DFT results

crystal & system & method & remark & result \\
\hline
a-Si$_{3}$N$_{4}$ with 4.3 NH$_{2}$/nm² and 4.3 NH/nm² & HfI4 adsorbed, cell footprint 1.16 nm² & transition-state theory on optB88-vdW//r2SCAN+rVV10 & not checked against measurements; includes a surface proton's move; one patch of a glass that a learned potential made; the slab has a lower form & k$_{B}$ T² d ln k$_{des}$/dT for molecular desorption at 250 °C 2.14 eV; common logarithm of k$_{des}$ in s⁻¹ for the molecularly adsorbed species leaving intact at 150 °C -7.1; common logarithm of k$_{des}$ in s⁻¹ for the molecularly adsorbed species leaving intact at 250 °C -2.2; common logarithm of k$_{des}$ in s⁻¹ for the molecularly adsorbed species leaving intact at 350 °C 1.1; common logarithm of k$_{des}$ in s⁻¹ for the molecularly adsorbed species leaving intact at 450 °C 3.5 \\
pristine Mo(110) & MoOCl4 adsorbed on a full inhibitor layer of ethanol (bound by EtOH → C2H5O* + ½ H2; 5.9 per nm²), cell footprint 1.54 nm² & transition-state theory on optB88-vdW//r2SCAN+rVV10 & not checked against measurements; the adsorbed precursor is ionized, so this holds only at about one per cell; with estimated vibrations & k$_{B}$ T² d ln k$_{des}$/dT for molecular desorption at 400 °C 2.53 eV; common logarithm of k$_{des}$ in s⁻¹ for the molecularly adsorbed species leaving intact at 250 °C -7.8; common logarithm of k$_{des}$ in s⁻¹ for the molecularly adsorbed species leaving intact at 400 °C -2.3; common logarithm of k$_{des}$ in s⁻¹ for the molecularly adsorbed species leaving intact at 550 °C 1.1 \\
amorphous Al$_{2}$O$_{3}$ with 7.2×10¹⁴ OH/cm² & MoCl5 adsorbed on a full inhibitor layer of benzenethiol (bound by PhSH + OH* → C6H5S* + H2O; 2.7 per nm²), cell footprint 1.11 nm² & transition-state theory on optB88-vdW//r2SCAN+rVV10 & not checked against measurements; one patch of a glass that a learned potential made; the slab has a lower form; with estimated vibrations & k$_{B}$ T² d ln k$_{des}$/dT for molecular desorption at 400 °C 1.69 eV; common logarithm of k$_{des}$ in s⁻¹ for the molecularly adsorbed species leaving intact at 250 °C 3.1; common logarithm of k$_{des}$ in s⁻¹ for the molecularly adsorbed species leaving intact at 400 °C 6.8; common logarithm of k$_{des}$ in s⁻¹ for the molecularly adsorbed species leaving intact at 550 °C 9.1 \\
a-SiO$_{2}$ with chemisorbed Mo(NtBu)2(NMe2) (OH: 4.1 nm⁻², bound through O, formed from Mo(NtBu)2(NMe2)2 + O-H* with HNMe2 released) & H2 adsorbed, cell footprint 1.45 nm² & transition-state theory on optB88-vdW//r2SCAN+rVV10 & not checked against measurements; one patch of a glass that a learned potential made; the slab has a lower form & k$_{B}$ T² d ln k$_{des}$/dT for molecular desorption at 250 °C 0.01 eV; common logarithm of k$_{des}$ in s⁻¹ for the molecularly adsorbed species leaving intact at 150 °C 12.4; common logarithm of k$_{des}$ in s⁻¹ for the molecularly adsorbed species leaving intact at 250 °C 12.4; common logarithm of k$_{des}$ in s⁻¹ for the molecularly adsorbed species leaving intact at 350 °C 12.4; common logarithm of k$_{des}$ in s⁻¹ for the molecularly adsorbed species leaving intact at 450 °C 12.4 \\
amorphous HfO$_{2}$ with 6.7×10¹⁴ OH/cm² & tetrakis(dimethylamido)hafnium adsorbed on a full inhibitor layer of trimethoxy(propyl)silane (bound by Si(nPr)(OMe)3 + H* → SiC5H13O2* + CH4O; 2.5 per nm²), less one molecule per cell,, cell footprint 1.19 nm² & transition-state theory on rev-vdW-DF2//r2SCAN+rVV10 & not checked against measurements; one patch of a glass that a learned potential made; with estimated vibrations & k$_{B}$ T² d ln k$_{des}$/dT for molecular desorption at 250 °C 0.68 eV; common logarithm of k$_{des}$ in s⁻¹ for the molecularly adsorbed species leaving intact at 150 °C 11.0; common logarithm of k$_{des}$ in s⁻¹ for the molecularly adsorbed species leaving intact at 250 °C 12.6 \\
bare W(110) & MoO2Cl2 adsorbed on a full inhibitor layer of acetylacetone (enol) (bound by Hacac → C5H7O2* + ½ H2; 2.7 per nm²), 1.48 nm² cell & transition-state theory on r2SCAN+rVV10 & not checked against measurements; it binds more strongly between the inhibitors; with estimated vibrations & k$_{B}$ T² d ln k$_{des}$/dT for molecular desorption at 400 °C 0.50 eV; log10 A (s⁻¹), molecular desorption, 400 °C 16.4; common logarithm of k$_{des}$ in s⁻¹ for the molecularly adsorbed species leaving intact at 250 °C 11.6; common logarithm of k$_{des}$ in s⁻¹ for the molecularly adsorbed species leaving intact at 400 °C 12.7 \\
pristine Ru(0001) & HfCl4 adsorbed, cell footprint 1.01 nm² & transition-state theory on rev-vdW-DF2//r2SCAN+rVV10 & this method missed its lab check on desorption & k$_{B}$ T² d ln k$_{des}$/dT for molecular desorption at 250 °C 2.29 eV; common logarithm of k$_{des}$ in s⁻¹ for the molecularly adsorbed species leaving intact at 150 °C -10.2; common logarithm of k$_{des}$ in s⁻¹ for the molecularly adsorbed species leaving intact at 250 °C -5.0; common logarithm of k$_{des}$ in s⁻¹ for the molecularly adsorbed species leaving intact at 350 °C -1.4; common logarithm of k$_{des}$ in s⁻¹ for the molecularly adsorbed species leaving intact at 450 °C 1.1 \\
clean (100)-oriented TiN surface & TiI4 adsorbed, cell footprint 1.16 nm² & transition-state theory on rev-vdW-DF2//r2SCAN+rVV10 & not checked against measurements & k$_{B}$ T² d ln k$_{des}$/dT for molecular desorption at 250 °C 3.73 eV; common logarithm of k$_{des}$ in s⁻¹ for the molecularly adsorbed species leaving intact at 150 °C -26.1; common logarithm of k$_{des}$ in s⁻¹ for the molecularly adsorbed species leaving intact at 250 °C -17.6; common logarithm of k$_{des}$ in s⁻¹ for the molecularly adsorbed species leaving intact at 350 °C -11.8; common logarithm of k$_{des}$ in s⁻¹ for the molecularly adsorbed species leaving intact at 450 °C -7.7 \\
amorphous Ta2O5 with 4.7 OH per nm² & MoO2Cl2 adsorbed on a full inhibitor layer of (dimethylamino)trimethylsilane (bound by SiMe3(NMe2) + H* → SiC3H9* + C2H7N; 3.9 per nm²), less one molecule per cell,, 1.27 nm² cell & transition-state theory on optB88-vdW//r2SCAN+rVV10 & not checked against measurements; one patch of a glass that a learned potential made; the slab has a lower form; with estimated vibrations & k$_{B}$ T² d ln k$_{des}$/dT for molecular desorption at 400 °C 0.80 eV; common logarithm of k$_{des}$ in s⁻¹ for the molecularly adsorbed species leaving intact at 250 °C 9.7; common logarithm of k$_{des}$ in s⁻¹ for the molecularly adsorbed species leaving intact at 400 °C 11.5; common logarithm of k$_{des}$ in s⁻¹ for the molecularly adsorbed species leaving intact at 550 °C 12.5 \\
pristine Cu(111) & bis(cyclopentadienyl)cobalt adsorbed on a full inhibitor layer of aniline (bound by aniline → C6H6N* + ½ H2; 5.4 per nm²), less one molecule per cell,, cell footprint 1.48 nm² & transition-state theory on rev-vdW-DF2//r2SCAN+rVV10 & not checked against measurements; with estimated vibrations & k$_{B}$ T² d ln k$_{des}$/dT for molecular desorption at 250 °C 0.65 eV; common logarithm of k$_{des}$ in s⁻¹ for the molecularly adsorbed species leaving intact at 150 °C 8.6; common logarithm of k$_{des}$ in s⁻¹ for the molecularly adsorbed species leaving intact at 250 °C 10.2; common logarithm of k$_{des}$ in s⁻¹ for the molecularly adsorbed species leaving intact at 350 °C 11.2 \\